First-principles data

crystal  symmetry  case  theory  ¹³C Fermi contact term a [MHz]  axial component b of the carbon-13 hyperfine tensor (A∥ = a + 2b) [MHz]  spin-up minus spin-down electron count in the atom's Voronoi cell [electrons]
4H-SiC  P63mc  point defect Au_Si, 4H polytype, charge 0, spin 3/2, on the hexagonal site of Si, about C3v symmetry, nucleus: C with 4 Si at 1.87 to 1.89 Å, 4.8 Å from the atom with the most spin, mean of 3 alike  PBEsol on HSE06 geometries  3.48  1.05  0.029